Computed values

According to r2SCAN+rVV10, HF-modified AlN(0001) (4.0 HF adsorbed per nm², top Al initially 75% OH-capped and 25% H2O-capped) (1.00 nm² cell) (remark: a rebuilt layer, which a real surface needn't reach; the polar slab has an unscreened field; the starting surface has a lower form) has a vacuum level shift relative to the unmodified surface, referenced to the electrostatic potential deep in the slab of 0.73 eV.
At the RPBE//r2SCAN+rVV10 level, the (0001) face of β-Si3N4 (6.0 NH2 + 6.0 NH per nm²) after adsorption of 0.7 HF per nm² (1.50 nm² cell) shows a vacuum level shift relative to the unmodified surface, referenced to the electrostatic potential deep in the slab of 0.26 eV.